DFT results

crystal	space group	theory	Hill-averaged shear modulus G_H [GPa]	Young's modulus (Voigt–Reuss–Hill average) [GPa]	C11 [GPa]	C12 [GPa]	C13 [GPa]	C33 [GPa]
sodium indium fluoride (NaInF2)	R-3m, rhombohedral	SevenNet-l3i5 (machine-learned potential)	11.79	31.25	36.23	17.57	17.51	124.0